Calculated properties

Crystal	Space group	System	Functional	Ionization potential [eV]
sodium yttrium sulfide (11-20) surface	R-3m	4.0 Å film	PBE0@PBE	6.74